When N5 Ta1 Y2 Zn2 (space group Cmc2<sub>1</sub>, #36) is calculated with r²SCAN, the V/N is 14.1 Å3/atom.
We ran r²SCAN on Ca1 Mg3 S4 (space group I-42m, #121) and found that its magnetic moment per atom is 0.00 μ_B/atom.
When the (103) face of Ca1 Ni2 O4 Sr1 (space group I4/mmm, #139) is calculated with r²SCAN, the γ<sub>surf</sub> is 1.02 J m⁻².
We ran r2SCAN+rVV10 on Al1 O7 Ta1 W1 (space group P2<sub>1</sub>, #4) and found that its density is 7.70 g/cm3, its energy relative to competing phases is 58 meV/atom and its cohesive energy (E<sub>coh</sub>) is 6.88 eV/atom.
When the (103) face of Mn1 N4 Th2 (space group I4/mmm, #139) is calculated with GGA-PBEsol, the γ<sub>surf</sub> is 1.68 J m⁻².
When O6 Ru2 S1 (space group P2<sub>1</sub>/c, #14) is calculated with r2SCAN+U, the magnetic moment per atom is 0.00 μ_B/atom.
We ran r2SCAN+U on Co1 Li2 O2 (space group Ibca, #73) and found that its B<sub>0</sub> is 92 GPa.
We ran r²SCAN on Co1 La11 Ni1 Sb10 Te1 (space group P1, #1) (remark: with spin-orbit coupling) and found that its energy relative to competing phases is 61 meV/atom.
We ran HSE on Ca1 I2 (space group Pbcn, #60) and found that its computed energy gap is 4.68 eV. In the lab, Ca1 I2 (P-3m1) shows a band gap of 6.0 eV.
When Cr1 O4 W1 (space group I4<sub>1</sub>md, #109) is calculated with r2SCAN+U, the B<sub>0</sub> is 240 GPa.
We ran r²SCAN on Ti5MoC2N4 (space group R3m) and found that its V/N is 9.7 Å3/atom.
When As1 Ca1 Pd1 (space group Pnma, #62) is calculated with r²SCAN, the magnetic moment per atom is 0.00 μ_B/atom.
When Mn1 O6 V3 (space group P1, #1) is calculated with r2SCAN+U, the ΔE<sub>f</sub> is -2.41 eV/atom.
We ran a learned potential, on a structure that the potential relaxed and DFT didn't on LiCr2NbVO8 (space group Cc) and found that its mean atomic volume of the structure optimised with a machine-learned potential and not with DFT is 11.12 Å3/atom, its energy of formation ΔE<sub>f</sub> from a machine-learned interatomic potential at the geometry optimized with that potential rather than DFT is -2.430 eV/atom and its machine-learned force field energy above the hull of competing phases (MLFF-optimised geometry, not optimised by DFT) is 114 meV/atom.
When ordered Hf<sub>0.2</sub>Ti<sub>0.8</sub>Se<sub>2</sub> (space group P-3m1, #164) is calculated with r2SCAN+rVV10, the ΔE<sub>f</sub> is -1.34 eV/atom.
When Fe6 Ni5 O16 Ti1 (space group P2/m, #10) is calculated with r2SCAN+U, the magnetic moment per atom is 0.00 μ_B/atom.